1. Ba<sub>2</sub>CdSbO<sub>6</sub> in Fm-3m: PBEsol ν<sub>H</sub> 0.286, speed of sound (longitudinal, polycrystalline) 4.876 km/s, transverse sound velocity v<sub>t</sub> of the polycrystalline aggregate 2.670 km/s, Debye temperature (elastic) 362.2 K
2. ZrRuRhGa intermetallic in F-43m: HSE06 ν<sub>H</sub> 0.274, speed of sound (longitudinal, polycrystalline) 6.039 km/s, transverse sound velocity v<sub>t</sub> of the polycrystalline aggregate 3.370 km/s, Debye temperature (elastic) 450.7 K
3. V<sub>2</sub>MoIr intermetallic in Fm-3m: HSE06 ν<sub>H</sub> 0.300, speed of sound (longitudinal, polycrystalline) 6.248 km/s, transverse sound velocity v<sub>t</sub> of the polycrystalline aggregate 3.342 km/s, Debye temperature (elastic) 464.6 K
4. strontium manganese palladium oxide (Sr<sub>4</sub>MnPdO<sub>6</sub>) in C2/m: PBEsol ν<sub>H</sub> 0.258, speed of sound (longitudinal, polycrystalline) 5.717 km/s, transverse sound velocity v<sub>t</sub> of the polycrystalline aggregate 3.266 km/s, Debye temperature (elastic) 443.1 K